compound & symmetry & functional & calculated band gap with SOC [eV] \\
\hline
orthorhombic In$_{2}$Po$_{3}$ & Imm2 & HSE06 & 0.09 \\